First-principles data

amorphous In46Ga24Zn20Sn10 oxide was studied in r²SCAN+rVV10 (remark: a learned potential made the glass; this method failed its lab check; its conductivities tend to be low), where its thermal conductivity at 600 K from Allen-Feldman theory equals 0.872 W/m·K.